## a Si vacancy near the interface of SiO2 on Si0.5Ge0.5(001) strained to Si, 0.6 Å into the amorphous SiO2 from interface 1, at a site bonded to 1 Ge + 2 O + 1 Si
HISS results
remark: one site in one model; its rebonding leaves an atom further out short of a bond; not converged with the cell's size; the same calculation in HSE06 missed its lab check
E(0/-1) − E_V, with E_V of Si0.5Ge0.5: 0.17 eV
E(-1/-2) − E_V, with E_V of Si0.5Ge0.5: 0.91 eV